r2SCAN on HSE06 geometries run on m-ZrO2, defect pair of a nitrogen substitutional on oxygen and interstitial fluorine (N_O–F_i), charge -1, spin 1/2, on the O site with 3 Zr at a mean 2.09 Å, about C1 symmetry, nucleus: Zr with 7 O at 2.05 to 2.29 Å, 4.4 Å from the atom with the most spin (remark: this charge is never the stable one; the isotropic part lacks core polarization; in a test radical the isotropic part was over 25% off the all-electron value) finished: axial ⁹¹Zr hyperfine coupling b (A∥ = a + 2b) = -1.32 MHz
DD-PBE0 on HSE06 geometries run on ordered Hf0.5Zr0.5O2 [Pc, No. 7], defect pair of a silicon substitutional on hafnium and a strontium substitutional on hafnium (SiHf–SrHf), polar orthorhombic phase, Hf and Zr in alternate (001) planes, charge -1, spin 1/2, about C1 symmetry, nucleus: Zr with 7 O at 2.06 to 2.34 Å, 2.15 Å from the atom with the most spin (remark: this charge is never the stable one; the isotropic part lacks core polarization) finished: axial ⁹¹Zr hyperfine coupling b (A∥ = a + 2b) = -2.83 MHz